First-principles data

| formula | symmetry | case | method | energy of cleavage [J m-2] |
|---|---|---|---|---|
| CuScAsCl | R3m | sheet, 3 layers | LDA | 0.2 |
| AlInS3 | Cm | 2D slab, 3-layer slab | MACE-MPA-0+D3(BJ) (machine-learned potential) | 0.3 |
| 3R-MoSSe | R3m | 2D slab, 3-layer slab | r2SCAN+D3(BJ) | 0.5 |
| SnGeBi4Te8 | Cm | sheet, 1 layer | SevenNet-l3i5+D3(BJ) (machine-learned potential) | 0.5 |